DFT results

- V4WIr5 (space group P4/mmm): GGA-PBEsol bulk modulus 313 GPa
- Cr$_2$MoZrC$_2$ (space group P4mm): GGA-PBEsol bulk modulus 261 GPa